First-principles data

crystal  symmetry  method  magnetic moment [μB/atom]
Li3Zn4SbS8  P-4  r2SCAN  0.0
Ti3Ta18Nb3Hg5Cd  Cm  r2SCAN  0.0